HSE12s predicts that Ni3Fe3Cu2 (space group Cmmm) (remark: doubtful: the cell isn't fully relaxed) has a net spin moment of 1.63 μB per atom.

r2SCAN+D3(BJ) predicts that 3R-TaS2 (-0.5% biaxial strain in the (0001) plane) has an a-axis length of 3.304 angstrom, a unit-cell edge length c of 18.33 angstrom, a ρ of 7.044 g/cm^3, a nearest-neighbor distance averaged over all atoms of 2.462 angstrom, a shortest center-to-vertex distance in the S coordination polyhedron of 2.461 angstrom and a maximum distance from S to its first-shell neighbors of 2.464 angstrom. In the lab, unstrained TaS2 (3R, R3m) shows a = 3.32, c = 17.9 Å. In the lab, unstrained TaS2 (hexagonal) shows a density of 6.86 g/cm³ (298 K).

rev-vdW-DF2 gives Sb2Sc2Se3Te3 (space group R3m) (-1.5% biaxial strain in the (0001) plane, other dimensions held) a strain energy Es of 4.520 meV atom⁻¹ and a mean in-plane stress (negative in compression) of -1.700 GPa.

r2SCAN+D4 predicts that C18H8N4O2 (space group C2/m) has a calculated band gap of 1.73 eV.